Simulation summary

crystal  symmetry  functional  result
LaIr2Sn2  I4/mmm  r2SCAN meta-GGA  mean Bader basin volume (La) 22.0 Å³; mean Bader basin volume (Ir) 25.0 Å³; mean Bader basin volume (Sn) 19.3 Å³
iron(III) tellurite  Pnma  r2SCAN+U  mean Bader basin volume (Fe) 8.0 Å³; mean Bader basin volume (Te) 16.3 Å³; mean Bader basin volume (O) 13.4 Å³
Ba2Pd8As  Amm2  r2SCAN meta-GGA  mean Bader basin volume (Ba) 23.7 Å³; mean Bader basin volume (Pd) 19.2 Å³; mean Bader basin volume (As) 17.9 Å³
Cs3AgPb4  Pmmn  r2SCAN meta-GGA  mean Bader basin volume (Cs) 45.0 Å³; mean Bader basin volume (Ag) 30.8 Å³; mean Bader basin volume (Pb) 48.6 Å³